Computed values

According to DFT-PBE, Y2Al5In (I4/mmm) has a formation energy per atom of -0.40 eV/atom. According to DFT-PBEsol, Cs2ZnSnI6 (P4/m) has a formation energy per atom of -1.09 eV/atom. According to PBE+D3(BJ), LiAgF2 (I-42d) (remark: doubtful: it includes the strain energy of another functional's geometry) has a formation energy per atom of -1.92 eV/atom. According to MACE-MPA-0 (machine-learned potential), TaNbS5 (Cm) has a formation energy per atom of -0.64 eV/atom. At the PET-OMat-S (machine-learned potential) level, Ta2TiN3 (P-6) shows a formation energy per atom of -1.31 eV/atom. According to DFT (LDA), TiSSe (R3m) has a formation energy per atom of -1.23 eV/atom. At the DFT-r2SCAN level, CdMgS2 (P-6m2) (remark: doubtful: it includes the strain energy of another functional's geometry) shows a formation energy per atom of -0.95 eV/atom. According to PBE+D3(BJ), CdHgSSe (P3m1) has a formation energy per atom of -0.37 eV/atom. At the MACE-MPA-0+D3(BJ) (machine-learned potential) level, ScAlO3 (Cm) shows a formation energy per atom of -3.38 eV/atom. According to MACE-MPA-0 (machine-learned potential), AlGaPN (Pm) has a formation energy per atom of -0.59 eV/atom. At the DFT-PBE level, LiMg2Hg (Fm-3m) shows a formation energy per atom of -0.27 eV/atom. At the DFT (LDA) level, AuBiBr4 (Cmmm) (remark: doubtful: it includes the strain energy of another functional's geometry) shows a formation energy per atom of -0.69 eV/atom. At the DFT-PBE level, Sr2MoWO8 (I-4) shows a formation energy per atom of -2.62 eV/atom. According to rSCAN, ZrTiN2 (R-3m) (remark: doubtful: it includes the strain energy of another functional's geometry) has a formation energy per atom of -1.90 eV/atom. At the optB86b-vdW level, VSnSe4 (P2/m) (remark: doubtful: it includes the strain energy of another functional's geometry) shows a formation energy per atom of -0.47 eV/atom. According to DFT-PBE, CuInO2 (P4mm) has a formation energy per atom of -0.67 eV/atom. According to DFT (LDA), Ge2Si3C3Sn2 (P3m1) (remark: doubtful: it includes the strain energy of another functional's geometry) has a formation energy per atom of 0.41 eV/atom. According to PBE+D3(BJ), a two-dimensional crystal of Bi2S3 has a formation energy per atom of -0.42 eV/atom. According to DFT-PBE, NaSr2AsCl2 (P-6m2) has a formation energy per atom of -1.62 eV/atom. According to PBE+U, K2ZnVO4 (Cmc21) has a formation energy per atom of -2.08 eV/atom. According to DFT-PBE, TiWRu3Ni3 (Pmm2) has a formation energy per atom of -0.19 eV/atom. According to DFT-PBE, TiTaO4 (P-4m2) (remark: doubtful) has a formation energy per atom of -2.69 eV/atom. At the DFT-PBEsol level, Ru5Ni (P-6m2) shows a formation energy per atom of 0.05 eV/atom. At the SevenNet-l3i5+D3(BJ) (machine-learned potential) level, Cs2SnCl3I3 (R3m) shows a formation energy per atom of -1.44 eV/atom.